DFT results

α-cristobalite SiO₂(101) surface with 4.9 single silanol groups per nm², band of the antisymmetric deformation of CH3 bonded to N (12 modes per cell) at the reacting site before the step O-Mo(NMe2)3* → O-MoH(NMe2)2* + MeN=CH2 (earlier: Mo(NMe2)4 binds at O-H and loses NMe2 as HNMe2), cell area 1.6 nm² | rev-vdW-DF2 (remark: such values missed their lab check in r2SCAN+rVV10) | mean harmonic wavenumber weighted by IR intensity: 1431 cm-1